- Ba3Sr (P-6m2), La substituting for Ba (next to 12 Ba), 1 in 27: hybrid DFT (HSE06) substitution energy 0.69 eV
- Hg2SnSiAs4 (No. 82), Tl at the Hg position (site 2 of 2), 1 in 8: r²SCAN+rVV10 substitution energy 0.44 eV
- K2NaIrH6 (No. 225), Ti at the Ir position, 1 in 4: PET-OMat-S+D3(BJ) (machine-learned potential) substitution energy 1.95 eV
- MgHgS2 (No. 122), As at the S position, 1 in 16: hybrid DFT (HSE06) (remark: doubtful) substitution energy 2.62 eV
- YRhAuAg (Pmmm), Pt substituting for Au, 1 in 8: DFT (r2SCAN) (remark: doubtful) substitution energy -0.87 eV
- Ta3MoZn8 (P3m1), Cu substituting for Zn (site 1 of 4), 1 in 24: hybrid DFT (HSE06) substitution energy 0.31 eV
- VN (vanadium nitride) (No. 109), Pb at the vanadium position, 1 in 18: MACE-MPA-0+D3(BJ) (machine-learned potential) substitution energy 5.76 eV
- Cd5Se2Te3 (No. 8), I at the Se position, 1 in 6: optB88-vdW (remark: doubtful: it includes the strain energy of another functional's geometry) substitution energy 0.46 eV